Compound & Theory & Computed Kohn–Sham gap of the NaCl-type polymorph relative to the original structure [eV] & Change in volume ΔV/V$_0$ upon conversion to the B1 (rock salt) phase [%] \\
\hline
wurtzite LiBr & the relaxation of a second structure type (r2SCAN) & 0.23 & -17.8 \\